First-principles data

r²SCAN run on C₂S₂YZr₃ (#156), P_{C} (next to 6 Zr), 1 in 8 finished: lattice constant a = 3.523 Å, lattice constant c = 12.43 Å, mean distance from the doped site to its 6 nearest neighbours = 2.524 Å, change in volume per atom = 2.481 %
r²SCAN run on ordered Ga₀.₇₅Al₀.₂₅N (#25) finished: lattice constant a = 3.158 Å, lattice constant b = 6.317 Å, lattice constant c = 4.463 Å